Within r2SCAN, the O recoil in Al₂O₃ (corundum structure, PKA coordinated by 4 Al, 190-atom supercell at 0 K, recoil direction [0.96 -1 0.04 0.74], 29° from the direction to a bonded neighbor, impact parameter 0.8 Å with the O atom 2.6 Å ahead, single trajectory, PKA energy 46.9 eV) (remark: not checked against measurements) is found to have a stored energy of the relaxed damage of 11.25 eV.
A recoiling N atom in Si3N4 (β-Si3N4 structure, on a threefold axis, bonded to 3 Si, 182-atom cell at 0 K, kicked along [-0.01 0.26 -0.26 -1], 64° from pointing at a bonded neighbour, on a line that passes 1.5 Å from the N atom 2.4 Å ahead, one trajectory after a recoil of 17.2 eV) was studied in PBEsol on r²SCAN geometries (remark: not checked against measurements), where its stored energy of the relaxed damage equals 7.78 eV.